{"formula": "monoclinic ordered RuAl0.5Ga1.5", "sg": "C2, #5", "xc": "optB88-vdW", "remark": "doubtful: it includes the strain energy of another functional's geometry", "formation energy referenced to the Fddd phases of RuAl2 and RuGa2 [meV/atom]": -3.195}
{"formula": "monoclinic ordered RuAl1.5Ga0.5", "sg": "C2, #5", "xc": "r²SCAN", "remark": "doubtful: two programs disagree under PBEsol", "formation energy referenced to the Fddd phases of RuAl2 and RuGa2 [meV/atom]": -4.645}